First-principles data

[DFT (PBEsol)] GeSi5Sn2 [P-42m, No. 111] (remark: without LO-TO splitting): highest phonon wavenumber at q = 0 (without LO–TO splitting) = 435 cm^-1
[RS-DDH] Br2GeI [C2/m, No. 12], at 6 GPa: calculated E_gap = 3.1 eV
[DFT-LDA] Te4W3 [P6_3/m, No. 176], +3% strain applied along the [1-100] axis: average volume per atom = 23 Å^3/atom
[HSE06 hybrid DFT] Al2As2InN [Cm, No. 8], at 8 GPa: average volume per atom = 18 Å^3/atom